Crystal & Space group & Functional & Largest spin moment on one atom [μB] \\
\hline
Au$_{2}$FeVF$_{7}$ & Imma & PBE+U & 3.800 \\